Calculated properties

crystal  symmetry  case  method  remark  result
amorphous Ga-Zn oxide (Ga:Zn = 5:1)  -  Ga atom (bonded to 4 O; 3.81 Å from the defect) at an O vacancy (charge 0; the missing O was bonded to 3 Ga; nearest metals Ga at 1.5 Å, Ga at 1.8 Å, Ga at 2.4 Å, Zn at 3.2 Å and Ga at 3.5 Å)  LAK on r²SCAN geometries  such values missed their lab check; a learned potential made the glass  ⁷¹Ga quadrupole coupling constant (C_Q) -19.4 MHz
the product complex of the gas-phase ligand exchange WO(CH3)3Cl + Al(CH3)3 → WO(CH3)4 + Al(CH3)2Cl  -  singlet  ωB97M-V//ωB97X-D3(BJ) (ωB97X-V for some structures)  not checked against measurements  relative enthalpy at 298 K (vs. separated reactants) -132.1 kJ/mol
wurtzite GaN  P63mc  B on Ga's site next to a vacancy of Ga, in its lowest form at each charge  DFT (r2SCAN)  the spin is unsure; not checked against measurements  ε(0/−) − Ev 0.99 eV; rate of change with pressure of ET − EV for the (0/-1) level -2 meV/GPa; pressure dependence of the (0/-1) level depth below EC, d(EC − ET)/dP 37 meV/GPa
the reaction Ir(EtCp)(cod)* + H* → Ir(cod)* + EtCpH* on Ir(211) precovered with 5.5 H per nm²  -  1.82 nm² cell, EtCpH: 1-ethylcyclopentadiene, cod: 1,5-cyclooctadiene  optB88-vdW//rev-vdW-DF2  the same calculation in rev-vdW-DF2 missed its lab check on clean surfaces' barriers; an adsorbate's ring lies on the surface, and has nearly left its metal; the barrier may be far too high, as the path may not begin at the reactant's lowest pose; the barrier may be too low, as DFT didn't follow the whole path; only an estimate, as no saddle converged  activation barrier from reactants adsorbed at infinite separation 2.30 eV
zinc-blende SiGe  F-43m  B on Si's site next to a vacancy of Si, an ordered alloy, net spin 2 μB at charge -1 and 1 μB at charge -2  r²SCAN + one-dimensional multiphonon theory with HSE06 coupling  the spin is unsure; the pair isn't bound at some charges; from an extrapolated curve; other routes probably dominate; such values missed their lab check badly, and real capture can be far faster  direct non-radiative multiphonon capture cross-section for holes at room temperature, defect initially in charge state -2 1.7e-19 cm²
non-crystalline In-Ga oxide of metal composition In:Ga = 2:1  -  In atom (bonded to 6 O; 3.89 Å from the defect) at an O vacancy (charge 0; the missing O was bonded to 4 In; nearest metals In at 1.6 Å, In at 2.2 Å, In at 2.2 Å, In at 2.6 Å and In at 3.6 Å)  DFT (r2SCAN)  not checked against measurements; a learned potential made the glass; with the core hole its sign may differ  initial-state contribution to the In 1s binding energy shift from the average over In atoms in the defect-free film 0.00 eV; initial-state In 1s core-level binding energy shift relative to the same atom in the defect-free structure 0.20 eV
zinc blende GaAs  F4̄3m, No. 216  Ga-site Au (AuGa), total magnetic moment 2 μB for q = 0 and 1 μB for q = -1  HISS  the spin is unsure; such values missed their lab check  Eem^vert (e⁻ capture, initial q = 0) 1.09 eV; vertical optical ionization energy, electron to the conduction band, initial charge state -1 1.36 eV; vertical emission energy for radiative hole capture at charge state -1 0.35 eV; vertical absorption energy for exciting a valence band electron to the defect at charge 0 0.63 eV
shorted FeCAP made of (001)-oriented Pca21 Hf₀.₅Zr₀.₅O₂ and (111)-oriented, titanium-terminated TiN electrodes  -  ordered-alloy film of 8 cation layers, rocksalt TiN strained to the film lattice, monodomain with sharp interfaces, P relative to cubic fluorite, 1/2 F added per outermost cation at the top interface, P directed away from the top electrode  LDA on r²SCAN+rVV10 geometries  the same calculation in HSE06 missed its lab check  electron barrier Φe at the interface with negative bound polarization charge 0.55 eV; φBn at the interface where P points from the film into the electrode 0.31 eV
product complex in the PtF₅ + SiCl₃F abstraction channel of the gas-phase PtF₆ + SiCl₃ reaction  -  spin doublet  ωB97X-D3(BJ)  -  S − ΣS(free reactants) at 298 K, 1 bar -154.8 J/(mol K); d(Pt–Cl) of the additional bond between the reactants 2.39 Å; Mayer bond order of the additional Pt–Cl bond between the two reactants 0.45; overall charge on the first reactant's atoms by Hirshfeld (stockholder) partitioning -0.44 e; total spin population on the atoms of the first reactant 1.00
wurtzite ZnO  P63mc  vacancy of O next to a vacancy of Zn, net spin 1 μB at charge +1 and 0 μB at charge 0  DD-r²SCAN  such values missed their lab check  Eem^vert (e⁻ capture, initial q = +1) 1.41 eV; vertical optical ionization energy, electron to the conduction band, initial charge state 0 3.14 eV; vertical emission energy for radiative hole capture at charge state 0 0.21 eV; vertical absorption energy for exciting a valence band electron to the defect at charge +1 1.94 eV
non-crystalline In-Zn oxide of metal composition In:Zn = 5:1  -  O atom (bonded to 3 In; 3.81 Å from the defect) at two interstitial H from a split H2 (charge 0; as one H on metal and a hydroxyl; the metals nearest to either H are In at 1.8 Å, Zn at 2.3 Å, Zn at 2.4 Å, In at 2.8 Å and In at 2.8 Å)  DFT (r2SCAN)  not checked against measurements; a learned potential made the glass; with the core hole its sign may differ  initial-state contribution to the O 1s binding energy shift from the average over O atoms in the defect-free film -0.48 eV; initial-state O 1s core-level binding energy shift relative to the same atom in the defect-free structure -0.09 eV
amorphous SiO2 with 4.1 OH per nm²  -  O atom (in ClOP; bonded to P; accepting 2 H bonds from O) of the adsorbed product of the step O-H* + O-POCl2* → (O)2POCl* + HCl (earlier: POCl3 binds at O-H and loses Cl as HCl), coverage 0.69 per nm²  HSE06 ΔSCF on r²SCAN+rVV10 geometries  its lab check passed, but had no case like this; one small patch, and a learned potential made the glass; the surface is metastable, as it has a lower form; the product may have lower forms  O 1s core-level binding energy (CLBE, from the surface's pre-adsorption vacuum level, aligned to one measured peak) 537.69 eV; O 1s chemical shift referenced to the substrate's own O 1s line -0.48 eV
baddeleyite-type HfO₂  -  Nb–S defect pair (NbHf–SO), charge -1, spin 1, on the O site with 3 Hf at a mean 2.08 Å, about C1 symmetry, nucleus: Nb with 6 O at 2.16 to 2.25 Å and 1 S at 2.34 Å, part of the defect and with the most spin  hybrid DFT (HSE06)  transition-metal guests' couplings missed their lab check; much of the isotropic part may be the PAW potential's error; the PAW potential put a test molecule's isotropic part far off; the orbital term is left out, and may be large  ⁹³Nb Fermi contact hyperfine coupling a_iso -228 MHz
the aqueous reaction HF + SiH2(OH)2 → SiHF(OH)2 + H2  -  undissociated molecules at 1 mol/L in pure water, no explicit solvent  LC-ωPBE-D3(BJ)/SMD//B3LYP-D4  checked against only a few measurements; the continuum hydrates HF too weakly  ΔG at 25 °C -122.0 kJ/mol
monoclinic ZrO2  P21/c  Co on Zr's site, charge 0, spin 5/2, about C1 symmetry, nucleus: Co with 6 O at 1.84 to 2.15 Å, part of the defect and with the most spin  r²SCAN on HSE06 geometries  transition-metal guests' couplings missed their lab check; the orbital term is left out, and may be large; in a test radical the isotropic part was over 25% off the all-electron value  one-third of the trace of the ⁵⁹Co hyperfine tensor -112 MHz; ⁵⁹Co dipolar hyperfine term A_dip (A∥ = A_iso + 2A_dip) 29.1 MHz
perovskite-type BaTiO₃ in which lanthanum replaces 2 of the barium atoms and gallium replaces 2 of the titanium atoms in 8 formula units  -  a single unstressed quasi-random cell  r²SCAN+rVV10  not checked against measurements  energy with respect to 0.75 BaTiO₃ + 0.25 LaGaO₃ in their perovskite phases 24.4 meV per formula unit
Mo  Im3̄m, No. 229  ordered alloy with cadmium at a site fraction x = 1/16 on the molybdenum sublattice, neutral Mo₁₅Cd supercell, space group Pm-3m, uniaxial tension along [100], transverse stresses relaxed  DFT (r2SCAN)  -  Cauchy stress at 12.5% tensile strain 23.2 GPa; Cauchy stress at 13.8% tensile strain 22.7 GPa; Cauchy stress at 15% tensile strain 22.3 GPa
organosilicate glass (SiCOH) with one methyl group to each Si (modelled as Si22C22O33H66)  -  one Kr atom  rev-vdW-DF2 on r²SCAN+rVV10 geometries  not checked against measurements; the glass is a bond-switching model; in some cells the gas only turns or shifts at the saddle, or the top is approximate, as no saddle converged, or what the saddle joins is unconfirmed, or the barrier is only a lower bound for its path, or one of the path's saddles is unconfirmed, so the barrier may be too low  median permeation barrier over 5 cells (highest point on the lowest-barrier path through the glass, relative to the free gas) 0.46 eV; energy barrier for diffusion along the easiest path through the glass (highest point minus lowest-energy site, median of 5 supercells) 0.63 eV
orthorhombic Si₂N₂O  Cmc2₁, No. 36  C–C defect pair (CN–CN), charge 0, spin 1, about C1 symmetry, nucleus: N with 3 Si at 1.72 to 1.73 Å, 2.83 Å from the atom with the most spin  hybrid DFT (HSE06)  -  smallest-magnitude principal value of the ¹⁴N hyperfine tensor 2.92 MHz; principal component of A(¹⁴N) with the second-largest magnitude 3.01 MHz; largest-magnitude principal value of the ¹⁴N hyperfine tensor 5.39 MHz; core contribution to A_iso(¹⁴N) -0.70 MHz
In₂O₃ with an amorphous structure  -  12 non-hydroxyl O atoms (those within 4 Å of the defect) at interstitial H (charge +1; as a hydroxyl; nearest metals In at 2.4 Å, In at 2.4 Å, In at 2.5 Å, In at 2.7 Å and In at 3.5 Å)  DFT (r2SCAN)  not checked against measurements; a learned potential made the glass; the structure isn't a minimum in HSE06; without the cell's charged background, about 0.2 eV higher per unit of positive charge  average initial-state O 1s core-level binding energy shift relative to the same atoms in the defect-free structure 0.14 eV
clean copper (100) surface  -  ordered monolayer of the phosphonic acid C11H23O3P (R-PO(OH)2 → RPO3H* + ½ H2, R = undec-10-enyl), 5.26 molecules/nm², 2 per cell  r²SCAN+rVV10 on rev-vdW-DF2 geometries  this kind of calculation missed its lab check; such changes were mostly too negative; a proton has passed between the heads, so the equation gives their average form  work function shift relative to the uncoated surface -0.56 eV
antipolar orthorhombic (Pbca) HfO₂ doped with 6.25 cat.% Sc, charge-compensated by oxygen vacancies on 1.56% of the O sites  -  on a (001) polar-phase template at +2% epitaxial strain, in its own energetically favored orientation, one Hf₃₀Sc₂O₆₃ quasirandom configuration  HSE06 on r²SCAN+rVV10 geometries  not checked against measurements  HOMO offset relative to the polar Pca2_1 film, with levels aligned at the anions -0.09 eV; conduction-band-minimum shift from the polar Pca21 film's value, anion-aligned 0.04 eV
h-BN  P63/mmc  B on N's site next to N on B's site, at the measured lattice, charge -1, spin 1/2, about C1 symmetry, nucleus: B with 3 N at 1.38 to 1.45 Å, 2.49 Å from the atom with the most spin  hybrid DFT (HSE06)  this charge is never the stable one; in a test radical the isotropic part was over 25% off the all-electron value  smallest-magnitude ¹¹B A-tensor principal component 0.49 MHz; intermediate-magnitude principal value of the ¹¹B hyperfine tensor -0.89 MHz; ¹¹B hyperfine tensor eigenvalue of largest magnitude 7.09 MHz; part of the ¹¹B hyperfine constant a_iso due to core-electron spin polarization -3.96 MHz
Ge4SeS3  P-1  Te on S's site, an ordered alloy, on the 2i site with 3 Ge neighbours at a mean 2.43 Å, with the pure elements as reservoirs  rev-vdW-DF2 with HSE06 band edges  not converged with the cell's size; not checked against measurements  formation energy for EF in the middle of the band gap 0.78 eV; defect charge state q (EF at midgap) 0.00 e